DFT results

Na4Ag4GaAl7O16 (P3m1)
functional: HSE06
E_f: -2.2 eV atom⁻¹

Al3MnTa2(11-23) (R-3m, #166)
functional: r²SCAN
E_surf: 2.2 J/m^2

WGd6O12(0001) (R-3, #148)
functional: r²SCAN
valence band maximum below the vacuum level: 5.8 eV

Zr32O9N27(0001) (R-3m, #166), slab: large
functional: r²SCAN
energy of hydrogen adsorption with the regularized-restored SCAN (r²SCAN) functional: 0.86 eV

Pr2PdO4 (I4/mmm)
functional: r²SCAN
shear modulus G: 58 GPa
E-modulus: 153 GPa

Os2ThP2 (P4/nmm, #129)
functional: r2SCAN+rVV10
shear modulus G: 98 GPa
E-modulus: 258 GPa

Sb2Te3 (C2/m)
functional: r2SCAN+D4
net magnetization: 0.0 μ_B/atom

V2B5(001) (C2/m, #12)
functional: r²SCAN
E_surf: 1.6 J/m^2